Computed values

compound	symmetry	theory	shear modulus [GPa]	tensile modulus [GPa]
BiSb3S6	P21/m	r2SCAN+rVV10	18	45
orthorhombic thorium cobalt silicide (ThCoSi2)	Cmcm	DFT (r2SCAN)	80	204
tetragonal La-Y-Bi compound LaYBi	I4/mmm	DFT (r2SCAN)	25	64
Y2Mo3Si4	P21/c	DFT (r2SCAN)	105	260